Within rev-vdW-DF2, the band of the symmetric Ru-C stretch of CH bonded to two C and Ru (mixed with the bend of OH bonded to Hf and Ru; one mode per cell) at the reacting site after the step O-H* + Ru(EtCp)(dmpd) → O-Ru(EtCp)* + Hdmpd (dmpd = 2,4-dimethylpentadienyl) on hydroxylated ($\bar{1}$11) face of monoclinic-phase HfO$_2$ with singly coordinated OH at 2.3 nm⁻² and bridging OH at 2.3 nm⁻² (cell area 1.3 nm²) (remark: not checked against measurements; the product may have lower forms) is found to have an integrated IR absorption intensity per cell, polarised along the surface normal of 4.4 km/mol.
The ligand transfer F* + Al(CH3)3 → CH3* + AlF(CH3)2, which hands CH3 to a top Al atom (originally bonded to 5 F) on α-AlF$_3$(11$\bar{2}$0) surface (1.39 nm² surface cell) was studied in ωB97M-V//r²SCAN+rVV10 (remark: r2SCAN+rVV10 missed its lab check on barriers; a higher saddle may lie on the way; a more strongly bound state lies off this path), where its overall barrier height with desorption, max(E$_j$ − E$_i$) for state j after state i equals 1.81 eV.
Within r²SCAN ΔSCF, a B$_{C}$-Al$_{C}$ pair in cubic diamond (carbon) (charge 0, atom: C with 3 C at 1.50 to 1.52 Å and 1 Al at 1.78 Å, 1.8 Å from the defect) (remark: such values missed their lab check; one k-point can split like atoms by about 0.3 eV) is found to have a C 1s core-level shift relative to the perfect crystal of -2.17 eV, a C 1s BE shift due to initial-state effects, relative to the perfect lattice of -2.20 eV and a final-state relaxation contribution to the C 1s BE shift from the perfect-lattice value of 0.03 eV.
An ordered monolayer of the carboxylic acid C12H24O3 (R-COOH → RCOO* + ½ H2, R = 11-hydroxyundecyl) on clean Ta(110) (surface density 5.21 molecules per nm², 2 in each cell) was studied in BEEF-vdW on rev-vdW-DF2 geometries (remark: not checked against measurements), where its surface work function prior to functionalisation equals 5.01 eV.
Within HSE06//r²SCAN+rVV10, initially bare GaAs(110), after adsorbing 8.9 Br per nm² (1.35 nm² cell) (remark: a rebuilt layer, which a real surface needn't reach; r2SCAN+rVV10 missed its lab check on level shifts) is found to have a surface-modification-induced change in vacuum level relative to the electrostatic potential at the slab center of 0.83 eV.
Within HSE06 ΔSCF on r²SCAN geometries, an O atom (neighbours In at 2.03 Å (which has 5 O), In at 2.04 Å (5 O), In at 2.16 Å (6 O); 3.88 Å from the defect) at an O vacancy (charge 0; the missing O was bonded to 1 In and 2 Ga; nearest metals In at 1.4 Å, Ga at 1.8 Å, Ga at 2.3 Å, In at 3.5 Å and In at 3.5 Å) in In-Ga-Zn oxide (amorphous, 3:1:1 metal atomic ratio) (remark: not checked against measurements; a learned potential made the glass; it may ionize in a larger cell) is found to have an O 1s core-level shift (CLS) from the mean O binding energy in the pristine film of -0.63 eV.
The removal of one surface atom as SiCl3(g) on clean (2×2) adatom-reconstructed Si(111) surface, with rest atoms, after uptake of 11.7 Cl atoms/nm² (1.53 nm² surface cell) was studied in HSE06//r²SCAN+rVV10 (remark: not checked against measurements; a rebuilt layer, which a real surface needn't reach; an upper bound), where its lowest-energy removal cost among the sites examined, any ligands taken off the surface equals 1.39 eV.
La$_{Zr}$ in HfZrO$_4$ (hafnium zirconate) in No. 7 (net magnetization 1 μB (q = 0), 0 μB (q = -1)) was studied in DD-r²SCAN (remark: the same atoms are lower as another defect; the host also self-traps holes; such values missed their lab check), where its vertical optical transition energy for hole ionization at q = 0 equals 2.72 eV.